[transition-state theory on optB88-vdW//r²SCAN+rVV10] bare (111) face of copper, reaction CoCp(CO)2 → Co(C5H5)(CO)* + CO* (CoCp(CO)2 = dicarbonyl(cyclopentadienyl)cobalt) at a full inhibitor layer of aniline (bound by aniline → C6H6N* + ½ H2; 5.4 per nm²), 1.48 nm² cell, gas at 10 Pa (remark: not checked against measurements; a surface atom is drawn up, over an unknown barrier; from a constrained structure, not a true saddle; the final products' energy is unknown; with estimated vibrations): log10 of the net rate per site in s⁻¹ at 150 °C, ignoring competing reactions = -31.6, log10 of the net rate per site in s⁻¹ at 250 °C, ignoring competing reactions = -25.7, log10 of the net rate per site in s⁻¹ at 350 °C, ignoring competing reactions = -21.6
[r²SCAN+rVV10] bare W(110), reaction C8H17S* → C8H17* + S* at a full inhibitor layer of 1-octanethiol (bound by OctSH → C8H17S* + ½ H2; 6.1 per nm²), 1.48 nm² cell: partial charge of the reacting W atom at the transition state from Bader analysis = 0.20 e, partial charge of the reacting C atom at the transition state from Bader analysis = -0.19 e, partial charge of the reacting S atom at the transition state from Bader analysis = -0.86 e
[optB88-vdW//r²SCAN+rVV10] bare (0001) face of ruthenium, reaction HfCp(NMe2)3 → C11H22HfN3* + H* (by C-H scission; HfCp(NMe2)3 = (cyclopentadienyl)tris(dimethylamido)hafnium) at a full inhibitor layer of 1-octanethiol (bound by OctSH → C8H17S* + ½ H2; 5.7 per nm²), 1.57 nm² cell (remark: not checked against measurements; from a constrained structure, not a true saddle; the inhibitors move aside, over an unknown barrier): ΔE‡ relative to the separated reactants = 7.51 eV, surface reaction barrier starting from the adsorbed state = 8.23 eV, shift of the transition-state energy by the inhibitor, inhibited less uninhibited surface, each at its best site = 9.69 eV
[transition-state theory on optB88-vdW//r²SCAN+rVV10] θ-TaN(0001) terminated by a full layer of NH at the next N sites, reaction N-H* + MoO2Cl2 → N-MoO2Cl* + HCl, 0.89 nm² cell, gas at 10 Pa (remark: r2SCAN+rVV10 missed its lab check on sticking probabilities; a structure isn't fully relaxed; crowded by its periodic images; its electronic state is in doubt; the adsorbed molecule is an ion; with estimated vibrations): log10 of the net rate per site in s⁻¹ at 150 °C, ignoring competing reactions = -3.0, log10 of the net rate per site in s⁻¹ at 250 °C, ignoring competing reactions = -2.5, log10 of the net rate per site in s⁻¹ at 350 °C, ignoring competing reactions = -2.2, log10 of the net rate per site in s⁻¹ at 450 °C, ignoring competing reactions = -1.9
[HSE06-D3(BJ)//r²SCAN+rVV10] amorphous Ta₂O₅ with 4.7×10¹⁴ OH/cm², reaction O-H* + MoCp2H2 → O-MoH2(C5H5)* + CpH (MoCp2H2 = bis(cyclopentadienyl)dihydridomolybdenum), 1.27 nm² cell (remark: not checked against measurements; one patch of a glass that a learned potential made; the slab has a lower form): ΔE, separated reactants → adsorbed products = -0.23 eV, overall reaction energy, separated reactants to separated products = 1.03 eV, energy of the separated products relative to the separated reactants, with surface annealing = 0.93 eV, ΔE_des (gaseous product) = 1.26 eV
[optB88-vdW//r²SCAN+rVV10] chlorinated monoclinic HfO₂(1̄11) surface with 2.3 terminal and 6.9 bridging Cl atoms per nm², MoF6 adsorbed, 1.31 nm² cell (remark: not checked against measurements; includes the strain of a crowded layer): adsorption energy for molecular (undissociated) adsorption, negative if favorable = -0.37 eV
[r²SCAN+rVV10] bare TiN(100), reaction Ru(tmm)(CO)3 → Ru(tmm)(CO)2* + CO* (Ru(tmm)(CO)3 = tricarbonyl(trimethylenemethane)ruthenium) at a full inhibitor layer of diethyl disulfide (bound by Et2S2 → 2 C2H5S*; 2.8 per nm²), 1.78 nm² cell: partial charge of the reacting Ti atom at the transition state from Bader analysis = 1.91 e, partial charge of the reacting Ru atom at the transition state from Bader analysis = 0.79 e, partial charge of the reacting C atom at the transition state from Bader analysis = 1.06 e
[transition-state theory on optB88-vdW//r²SCAN+rVV10] clean TiC(100), tricarbonyl(trimethylenemethane)ruthenium adsorbed on a full inhibitor layer of butanethiol (bound by BuSH → C4H9S* + H*; 2.5 per nm²), 1.21 nm² cell (remark: not checked against measurements; with estimated vibrations): Arrhenius activation energy for molecular desorption (250 °C) = 0.69 eV, decadic logarithm of the molecular desorption rate constant in s⁻¹ at 150 °C = 9.3, decadic logarithm of the molecular desorption rate constant in s⁻¹ at 250 °C = 10.9, decadic logarithm of the molecular desorption rate constant in s⁻¹ at 350 °C = 12.0
[transition-state theory on optB88-vdW//r²SCAN+rVV10] H-passivated 4H-SiC(0001) with one H atom per top-layer Si, reaction Ru(tmm)(CO)3 → Ru(tmm)(CO)2* + CO (Ru(tmm)(CO)3 = tricarbonyl(trimethylenemethane)ruthenium), 0.98 nm² cell, gas at 10 Pa (remark: r2SCAN+rVV10 missed its lab check on sticking probabilities; on the hexagonally stacked one of this polytype's two terraces): log10 of the net rate per site in s⁻¹ at 150 °C, ignoring competing reactions = -15.4, log10 of the net rate per site in s⁻¹ at 250 °C, ignoring competing reactions = -12.2, log10 of the net rate per site in s⁻¹ at 350 °C, ignoring competing reactions = -10.0, log10 of the net rate per site in s⁻¹ at 450 °C, ignoring competing reactions = -8.4
[transition-state theory on optB88-vdW//r²SCAN+rVV10] wz-CoO(0001) with 5.7 bridging OH nm⁻², as a model of the native oxide on cobalt, MoO2Cl2 adsorbed on a full inhibitor layer of acetylacetone (enol) (bound by Hacac + OH* → C5H7O2* + H2O; 2.8 per nm²), 1.40 nm² cell, gas at 10 Pa (remark: not checked against measurements; this method nearly closes the oxide's gap; with estimated vibrations): log₁₀ of the equilibrium fractional surface coverage of the undissociated molecule at 400 °C, reactions excluded = 0.0
[r²SCAN+rVV10] (0001)-oriented hexagonal La₂O₃ with a hydroxyl-terminated surface carrying 10.0 OH sites per nm², reaction O-H* + MoCl5 → O-MoCl4* + HCl at a full inhibitor layer of aniline (bound by aniline + OH* → C6H6N* + H2O; 3.3 per nm²), 1.20 nm² cell (remark: not checked against measurements; a surface atom is drawn up, over an unknown barrier; other bonds change too; the reference layer relaxed to a lower form; the slab has a lower form; the surface has many forms, and lower ones may exist): overall reaction energy, separated reactants to separated products = -0.33 eV
[transition-state theory on optB88-vdW//r²SCAN+rVV10] bare (110) face of molybdenum, reaction C9H13O3Si* + H2 → SiPh(OMe)3 + H* at a full inhibitor layer of trimethoxy(phenyl)silane (bound by SiPh(OMe)3 → SiC9H13O3* + ½ H2; 1.3 per nm²), 1.54 nm² cell, gas at 10 Pa (remark: r2SCAN+rVV10 missed its lab check on layers' densities and losses): activation energy from the local Arrhenius slope for gaseous product desorption at 250 °C = 3.63 eV, lg(k_des/s⁻¹) for gaseous product desorption, T = 250 °C = -12.6